Calculated properties

| Formula | Symmetry | Functional | Remark | Result |
|---|---|---|---|---|
| Au5InBi | P4/mmm | r2SCAN | metallic, and in good metals electrons carry most of the heat | ratio of bulk modulus to shear modulus 6.78; longitudinal sound velocity vL 2.87 km/s; transverse sound velocity 1.01 km/s; average speed of sound 1.15 km/s; Debye temperature 124 K; lower limit of lattice thermal conductivity 0.36 W/m-K |
| Sr5B4TeO14 | No. 128 | HSE06 | - | calculated Eg (direct) 4.85 eV; calculated band gap with SOC 4.69 eV; calculated minimum direct band gap with spin-orbit coupling 4.85 eV |
| MnMgCaO4F | No. 15 | r²SCAN+U shifted to the HSE06 gap | - | E_onset (direct absorption, α = 1/μm) 3.59 eV; calculated offset of the absorption onset above the band gap 0.09 eV; E_onset (direct absorption, α = 10/μm) 3.83 eV; direct optical absorption coefficient α at λ = 589 nm 0.00 per μm; η_max of an ideal 0.5 μm thick solar cell (direct transitions only) 0.9 % |
| SrGe2O5 | No. 15 | r2SCAN | elastically unstable | calculated density 5.40 g/cc |
| AgCuPdF6 | P42nm | r²SCAN+U | - | average Ag Bader charge 1.11 e; average Cu Bader charge 1.45 e; average Pd Bader charge 1.47 e; average F Bader charge -0.67 e |
| In3Se | Imma | HSE06 | - | calculated E_gap 0.0 eV |
| NbGe2 | P6422 | r2SCAN | - | EFG tensor eigenvalue Vzz for Nb 1.73 ×10²¹ V/m²; EFG asymmetry parameter η at the Nb site 0.20; modulus of the niobium nuclear quadrupole coupling e²Qq/h 13.4 MHz; highest nuclear quadrupole resonance frequency of niobium 2.22 MHz; EFG tensor eigenvalue Vzz for Ge -8.79 ×10²¹ V/m²; EFG asymmetry parameter η at the Ge site 0.66 |
| InMg2Cs2Cl7 | No. 139 | HSE06 | - | calculated E_gap 5.1 eV |
| SnCu4Mn | No. 216 | r2SCAN | - | 3d-projected local density of states at the Fermi level per eV per manganese atom 0.12; 3d-projected local density of states at the Fermi level per eV per copper atom 0.046; 5s-projected local density of states at the Fermi level per eV per tin atom 0.012; 5p-projected local density of states at the Fermi level per eV per tin atom 0.23 |
| SnGaPt2 | No. 62 | r2SCAN | - | D(EF) 0.35 per eV per atom |
| MoPb2NaF8 | No. 10 | r²SCAN+U | - | number of electrons in occupied 6s states per Pb atom 1.9; band center ε_6s − E_VBM of occupied Pb states -5.50 eV; number of electrons in occupied 6p states per Pb atom 0.7; band center ε_6p − E_VBM of occupied Pb states -4.58 eV; number of electrons in occupied 4d states per Mo atom 3.8; band center ε_4d − E_VBM of occupied Mo states -2.32 eV |
| Sr5Te4Se | No. 139 | r²SCAN+rVV10 | - | average Sr Bader charge 1.49 e; average Te Bader charge -1.48 e; average Se Bader charge -1.53 e |